delafossite CuInO2 (R-3m), +1% biaxial strain in the (10-10) plane by DFT (PBEsol) -> wavenumber of the lowest-lying optical phonon at the Brillouin zone centre (negative if imaginary) 125.1 1/cm
LaSi₂TaO₈ (I4̄m2, no. 119) by MACE-MPA-0 (machine-learned potential) -> wavenumber of the lowest-lying optical phonon at the Brillouin zone centre (negative if imaginary) 110.4 1/cm
CuPt-ordered In₀.₅Ga₀.₅Sb, at a pressure of 8 GPa by MACE-MPA-0 (machine-learned potential) -> wavenumber of the lowest-lying optical phonon at the Brillouin zone centre (negative if imaginary) 23.32 1/cm
vanadium mononitride (P6₃/mmc, no. 194), (0001) plane strained biaxially by -0.5% by PET-OMat-S (machine-learned potential) -> wavenumber of the lowest-lying optical phonon at the Brillouin zone centre (negative if imaginary) 263.0 1/cm
Cd₆S₅Se (P3m1, no. 156) by PET-MAD-S 1.6+D3(BJ) (machine-learned potential) -> wavenumber of the lowest-lying optical phonon at the Brillouin zone centre (negative if imaginary) 21.87 1/cm
Y₃Sc₂InN₆ (P3m1, no. 156) by PET-OMAD-S (machine-learned potential) -> wavenumber of the lowest-lying optical phonon at the Brillouin zone centre (negative if imaginary) 74.19 1/cm
Li2TeO3 (Cc) by MACE-MPA-0 (machine-learned potential) -> wavenumber of the lowest-lying optical phonon at the Brillouin zone centre (negative if imaginary) 58.83 1/cm
YFO (R3̄c, no. 167) by CHGNet 0.3.0 (machine-learned potential) -> wavenumber of the lowest-lying optical phonon at the Brillouin zone centre (negative if imaginary) -162.4 1/cm